At the r2SCAN level, an O atom (bonded to 2 Ga and 1 Zn; 3.39 Å from the defect) at an O vacancy (charge 0; the missing O was bonded to 3 Ga; nearest metals Ga at 1.5 Å, Ga at 1.7 Å, Ga at 2.4 Å, Ga at 3.1 Å and Ga at 3.4 Å) in amorphous ternary oxide containing gallium and zinc in a mole ratio of 5 to 1 (remark: such values missed their lab check; a learned potential made the glass) shows a nuclear quadrupole coupling constant C_Q of ¹⁷O of 5.07 MHz and an electric field gradient asymmetry parameter of 0.62.
At the HSE06-D3(BJ) on r2SCAN+rVV10 geometries level, a bilayer of GaSe-type GaInS2 (S-In-Ga-S from the bottom) on SnSe2 in AbC AbbA stacking (sites lettered from the bottom, anions in capitals, strained to a common lattice) (remark: not checked against measurements) shows a ΔV (top vacuum − bottom vacuum) of 347.9 mV.
At the PBEsol level, the band of the bend of OH bonded to Si (mixed with the Si-O stretch of OH bonded to Si; motion of the slab's own bonds; one mode per cell) at the reacting site after the step O-H* + SiH2I2 → O-SiH2I* + HI on amorphous SiO2 with 4.1 OH per nm² (1.5 nm² cell) (remark: not checked against measurements; one small patch, and a learned potential made the glass; the product may have lower forms) shows an IR band intensity per simulation cell (electric field along the surface normal) of 0.5 km/mol.
At the r2SCAN+rVV10 level, O3 on unpassivated, bare Au(111) (adsorbed as the whole molecule, 0.86 per square nanometre) (remark: the real surface's reconstruction is left out) shows an energy cost of deforming the surface to its adsorbed geometry of 0.19 eV, an adsorbate strain energy (distortion/interaction analysis) of 0.56 eV, an interaction term of the adsorption energy, with adsorbate and surface in their deformed geometries of -2.12 eV, a nonlocal dispersion component of E_ads of -0.28 eV, a ZPE change on adsorption of 0.01 eV and a highest harmonic ν̃ of the adsorbate of 908 cm^-1.
At the r2SCAN+rVV10 level, a gain peak (mostly the C-H stretch of CH bonded to three C; the lower in wavenumber of 2 such) in the infrared difference spectrum (after less before, reacting groups only, field normal to the surface, 20 cm-1 line width) of the step C-H* + Hf(NMe2)4 → C-Hf(NMe2)3* + HNMe2 on diamond(111) with one C–H bond at each surface C atom (in-plane cell area of 0.9 nm²) (remark: the product may have lower forms) shows a harmonic frequency ω of 2848 cm^-1.
According to DD-PBE0 on HSE06 geometries, a Ti-for-Hf substitution (Ti_Hf) in polar orthorhombic HfO2 (space group Pca21) (charge -1, spin 1/2, about C1 symmetry, nucleus: O with 2 Hf at 2.02 to 2.10 Å and 1 Ti at 2.10 Å, 2.1 Å from the atom with the most spin) (remark: the electron may be partly the host's own) has an isotropic hyperfine parameter a for ¹⁷O of 2.92 MHz, a ¹⁷O dipolar hyperfine coupling T (A∥ = a_iso + 2T) of -1.42 MHz, a quadrupolar coupling constant χ of oxygen-17 of 1.51 MHz and a net unpaired spin inside the atomic Voronoi polyhedron of 0.008 electrons.
At the RPBE//rev-vdW-DF2 level, the decomposition of surface-bound MoOBr to surface-bound MoBr and O on Si-terminated Mo3Si(110) bearing an O precoverage of 8.9 per nm² (in-plane cell area 1.35 nm²) (remark: the surface itself rearranges; the layer rearranges into a lower form than its reference; the layer has a lower arrangement that the search missed; the layer rearranges into a higher form than its reference, and a lower one may exist) shows a reverse activation energy relative to the separately adsorbed products of 0.87 eV.
At the r2SCAN level, a Ga atom (bonded to 5 O; to 6 O without the defect; 3.49 Å from the defect) at interstitial H (charge -1; as a hydroxyl; nearest metals In at 2.4 Å, In at 2.6 Å, In at 2.8 Å, In at 2.8 Å and In at 3.5 Å) in amorphous In-Ga oxide (In:Ga = 3:1) (remark: not checked against measurements; a learned potential made the glass; it may ionize in a larger cell; metals trap two of the electrons, and in HSE06 such forms are almost never as stable as charge +1; includes a lasting rearrangement of the glass; without the cell's charged background, about 0.2 eV higher per unit of positive charge; with the core hole its sign may differ) shows an initial-state ΔBE(Ga 1s) vs. the Ga mean in the defect-free film of -0.11 eV and an initial-state contribution to the Ga 1s binding energy shift, referenced to the same atom with no defect present of -0.13 eV.
According to HSE06 on r2SCAN+rVV10 geometries, Hf0.75Zr0.25O2 + 3.12 at.% Ti (cation basis), orthorhombic Pbca, antipolar (no applied stress, one SQS realization with cell contents Hf23Zr8TiO64) (remark: not checked against measurements) has a calculated band gap E_g (counting any defect levels) of 4.75 eV.
At the harmonic transition-state theory on rev-vdW-DF2 level, the reaction Ru(cymene)(chd)* → Ru(chd)* + cymene* on Ru(10-15) precovered with 5.9 O per nm² (1.69 nm² cell, chd: 1,3-cyclohexadiene, cymene: p-cymene) (remark: this method missed its lab check on clean surfaces' barriers; the layer rearranges into a higher form than its reference, and a lower one may exist; an adsorbate's ring lies on the surface, and has nearly left its metal; an adsorbed state may be short-lived; it may split as it lands; the barrier may be far too high, as the path may not begin at the reactant's lowest pose; the search may have missed a lower arrangement of the layer; the path may rise further; only an estimate, as no saddle converged; may be too fast, as any rise to the separated fragments isn't counted) shows a log10 k_f(200 °C) in s⁻¹ of 5.8, a log10 k_f(300 °C) in s⁻¹ of 7.1 and a log10 k_f(400 °C) in s⁻¹ of 8.0.
At the r2SCAN ΔSCF on r2SCAN+rVV10 geometries level, a Xe atom (bonded to 2 F) of intact adsorbed XeF2 on GaN(10-10) (clean surface) (adsorbed at an areal density of 1.01/nm²) (remark: its lab check passed, but had no case like this; at best metastable, as a reacted form is lower; less sure, as electrons probably drifted into a level that the hole pulls down) shows a binding energy E_b of the xenon 3d5/2 level with respect to the vacuum level of the surface without adsorbates (calibrated to one measured line) of 675.73 eV.
At the r2SCAN ΔSCF on r2SCAN+rVV10 geometries level, a surface Ir atom (bonded to 9 Ir, and to Mo of the adsorbate; 0.1 Å above the adsorbate-free surface's top heavy atom) beside the adsorbed product of the step MoCl5 → MoCl4* + Cl* on clean Ir(111) (adsorbed at an areal density of 0.98/nm²) (remark: its lab check passed, but had no case like this; the product may have lower forms) shows an Ir 4f7/2 BE (vs. E_F, one-point calibration to experiment) of 60.87 eV, an Ir 4f7/2 binding energy shift relative to the substrate peak of 0.06 eV, an initial-state Ir 4f7/2 chemical shift referenced to the substrate signal of -0.13 eV and a ΔBE_final(Ir 4f7/2) vs. substrate peak of 0.19 eV.
At the RPBE on r2SCAN geometries level, Fe hopping between interstitial positions in WSi2 (space group I4/mmm) shows a μ(Fe) at the transition state of 0 μ_B.
According to TASK on r2SCAN+rVV10 geometries, 2H-MoSe2 (space group P63/mmc) with Sb replacing 1% of the Se atoms (3.2×10²⁰ cm⁻³) (bulk layered host at its undoped r2SCAN+rVV10 lattice constants, regularly spaced neutral dopants, without spin-orbit effects) (remark: the same calculation in HSE06 missed its lab check) has a calculated ΔE_g on doping (host-like band edges) of -0.032 eV.
At the rev-vdW-DF2 level, the splitting of surface-bound N2H4 into 2 surface-bound NH2 fragments on the (110) face of molybdenum already carrying 1.1 C6H6 per square nanometer (in-plane cell area 1.75 nm²) (remark: this method missed its lab check on clean surfaces' barriers) shows a reaction barrier measured from the adsorbed reactant of 0.41 eV and a reverse activation energy relative to the separately adsorbed products of 3.14 eV.
At the r2SCAN+rVV10 level, the ligand transfer F* + SiCl(CH3)3 → Cl* + SiF(CH3)3, which hands Cl to a top Zr atom (originally bonded to 5 F and 3 O) on fluorinated m-ZrO2(-111) with 18.0 F/nm² (surface area of 1.33 nm² per cell) (remark: this method missed its lab check on barriers; a lower path may exist; other bonds change too; the product has a lower form; the starting site has a lower form; the surface is metastable, as it has a lower form) shows an overall barrier including desorption (largest rise from any state to a later one) of 1.41 eV.
At the rev-vdW-DF2 level, the reaction SiH3CH3* → SiH2CH3* + H* on Co/Si-terminated CoSi(100) precovered with 6.8 CH3 per nm² (1.17 nm² cell) (remark: the layer rearranges into a higher form than its reference, and a lower one may exist) shows a Si-H separation at the saddle point for the dissociating bond of 2.41 angstrom, a magnitude of the imaginary vibrational wavenumber at the saddle point, slab kept rigid of 499 cm^-1, a net Bader charge of the adsorbate at the transition state of -0.16 e and an E_ZPE(TS) − E_ZPE(IS) of -0.09 eV.
According to HSE06, a near-interface O vacancy with incorporated F in the HfO2/Si(001) stack (1.1 Å from the upper (001) face of Si, interface 1, into amorphous HfO2) (remark: one site in one model) has a total spin magnetisation in charge state -1 of 0.00 μ_B, a F–Hf bond length, the shortest bond of the F atom, in charge state -1 of 2.089 angstrom and an IAO partial charge on F (charge state -1) of -0.50 e.
At the HSE06 level, a complex of a Mg-for-Al substitution and a Mg-for-Al substitution (Mg_Al–Mg_Al) in wurtzite AlN (lowest-energy structure taken separately for each charge) (remark: not checked against measurements) shows an ε(+1/0) − E_v of 0.05 eV, a pressure derivative of the (+1/0) level position above the valence-band maximum of -4 meV/GPa and a ∂(E_CBM − ε(+1/0))/∂P of 48 meV/GPa.
At the RPBE//rev-vdW-DF2 level, CH3CCHC(CH3)O adsorbate on Al/Cu-terminated η2-CuAl(001) slab (axes b < c < a) (remark: the same calculation in rev-vdW-DF2 missed its lab check) shows an E_f [CH4(g)/H2O(g)/H2(g) reference] of 5.46 eV.
At the r2SCAN level, B diffusion along the Σ19 (116)[1-10] symmetric tilt grain boundary in bcc W (remark: this method missed its lab check) shows a relative stability of substitutional B (energy above the lowest-energy B state there) of 1.07 eV and an energy of the B interstitial relative to the lowest-energy B configuration there of 0.00 eV.
According to PBEsol + defect scattering theory, interstitial N next to a vacancy of Ti in Ti5Si3 (space group P63/mcm) (vacancy on the 4d Ti site) (remark: not checked against measurements; only the initial slope, as a whole at.% may add far less; only metastable, as the same atoms are lower as a pair) has an orientationally averaged specific residual resistivity (dilute limit) of 107 μΩ cm per at.%.
According to r2SCAN, an O atom (bonded to 3 In at 2.03 to 2.13 Å) (the higher in coupling of 2 such) in amorphous In-Ga-Zn oxide (In:Ga:Zn = 4:1:1) (defect-free, quenched sample 7) (remark: such values missed their lab check; a learned potential made the glass) has a nuclear quadrupole coupling constant C_Q of ¹⁷O of 5.85 MHz and an electric field gradient asymmetry parameter of 0.22.
According to r2SCAN+rVV10, a surface Co atom (bonded to 9 Co, and to 2 C of the adsorbate; 0.1 Å above the adsorbate-free surface's top heavy atom; one of 2 alike) beside intact adsorbed Pt(MeCp)Me3 on clean Co(0001) (adsorbed at an areal density of 1.19/nm²) (remark: at best metastable, as a reacted form is lower) has a minimum bond distance r_min(Co–Co) of 2.44 angstrom, a largest bond length d(Co–Co) of 2.51 angstrom, a shortest Co–C bond length to the adsorbate of 2.24 angstrom and a longest Co–C bond length to the adsorbate of 2.33 angstrom.